Formula & Space group & System & Theory & Result \\
\hline
In$_{3}$Cu(010) & P2$_{1}$/m, monoclinic & 7.9 Å film & HSEsol & calculated band gap 0.0 eV \\
corundum-type In$_{2}$S$_{3}$ & - & Nb substitutional on In (Nb$_\text{In}$), 1 in 12 & r²SCAN & lattice constant a 6.598 Å; mean distance from the doped site to its 6 nearest neighbours 2.536 Å; change in volume per atom -0.499 % \\